When Al on La's site next to Zr on La's site in hexagonal La2O3 (P-3m1) (charge 0, spin 1/2, about Cs symmetry, nucleus: O with 1 Al at 1.84 Å, 1 Zr at 2.20 Å and 2 La at 2.49 Å, 2.2 Å from the atom with the most spin) is calculated with PBEsol on HSE06 geometries (remark: this charge is never the stable one), the isotropic ¹⁷O hyperfine coupling a is -7.67 MHz, the axial ¹⁷O hyperfine coupling b (A∥ = a + 2b) is -1.09 MHz, the quadrupole coupling eQVzz/h of ¹⁷O is -0.97 MHz and the net spin on the atom (in its Voronoi cell) is 0.018 electrons. We ran PBEsol on HSE06 geometries on the Hf-Si pair (Hf<sub>Al</sub>–Si<sub>Al</sub>) in w-AlN (charge -1, spin 1/2, about Cs symmetry, nucleus: N with 1 Si at 1.85 Å, 3 Al at 1.86 to 1.93 Å and 1 Hf at 2.93 Å, 2.93 Å from the atom with the most spin) and found that its isotropic ¹⁴N hyperfine coupling a is 0.89 MHz, its axial ¹⁴N hyperfine coupling b (A∥ = a + 2b) is 1.31 MHz, its quadrupole coupling eQVzz/h of ¹⁴N is 0.66 MHz and its net spin on the atom (in its Voronoi cell) is 0.040 electrons. When the elementary step Ir(acac)(CO)<sub>2</sub>(ads) → Ir(CO)<sub>2</sub>(ads) + acac(ads) on CO-precovered Ir(111) (5.6 CO/nm²) (1.61 nm² cell, acac: acetylacetonate) is calculated with RPBE//rev-vdW-DF2 (remark: DFT didn't follow the whole path), the energy of the transition state relative to the gas-phase reactant is 2.22 eV. We ran PBEsol on HSE06 geometries on the La-vacancy pair (La<sub>Hf</sub>–V<sub>O</sub>) in hafnium zirconium oxide (HfZrO<sub>4</sub>) (Pc, monoclinic) (polar orthorhombic phase, Hf and Zr in alternate (001) planes, charge -2, spin 1/2, on the O site with 2 Hf and 1 Zr at a mean 2.11 Å, about C1 symmetry, nucleus: Zr with 7 O at 2.04 to 2.33 Å, 6.19 Å from the atom with the most spin) (remark: not checked against measurements) and found that its quadrupole coupling eQVzz/h of ⁹¹Zr is 35.3 MHz. We ran PBEsol ΔSCF on r2SCAN+rVV10 geometries on a C atom (in C8H21HfN2S; bonded to 3 H and C; one of 4 alike) of the adsorbed product of the step O-Hf(NEt2)3* + H2S → O-Hf(NEt2)2(SH)* + HNEt2 (earlier: Hf(NEt2)4 binds at O-H and loses NEt2 as HNEt2) on (101) surface of α-cristobalite SiO<sub>2</sub> with a single-silanol density of 4.9 nm⁻² (adsorbed at an areal density of 0.61/nm²) (remark: its lab check passed, but had no case like this; the product may have lower forms) and found that its core-level C 1s binding energy (from the vacuum level of the adsorbate-free surface, calibrated to one measured line) is 289.86 eV. When the reaction ScCp3(g) + 1/2 Si2H6(g) → ScSi(s) + 3 CpH(g) is calculated with CCSD(T) with measured sublimation enthalpies and rev-vdW-DF2's formation energy of the solid, the reaction enthalpy at 298 K is 1.56 eV. When a Zn atom (bonded to 1 H at 1.63 Å and 3 O at 1.97 to 2.03 Å; bonded to the added H; 5.9 Å into the amorphous InGaZnO4 from the interface) at an O vacancy with added 2 H (charge +2; 6.8 Å into the amorphous InGaZnO4 from the interface) in a stack of amorphous Al<sub>2</sub>O<sub>3</sub> film on amorphous InGaZnO<sub>4</sub> is calculated with r2SCAN ΔSCF on HSE06 geometries (remark: atoms' shifts narrowly missed their lab check; one small model of the interface; includes a wider rearrangement of the stack; atoms move off their sites), the core-level Zn 2p binding-energy shift (relative to the mean line inside the amorphous InGaZnO4 without the defect) is 0.77 eV. When the Zr-O pair (Zr<sub>Ga</sub>–O<sub>i</sub>) in β-Ga<sub>2</sub>O<sub>3</sub> (charge -1, on the Ga site with 6 O at 1.94 to 2.07 Å, atom: O with 2 Ga at 1.91 to 1.92 Å, 1 Zr at 2.04 Å and 4 O at 2.29 to 2.46 Å, part of the defect) is calculated with PBEsol ΔSCF on r2SCAN geometries (remark: such values missed their lab check), the core-level O 1s binding-energy shift (relative to the mean over O's sites in the perfect crystal) is -2.07 eV.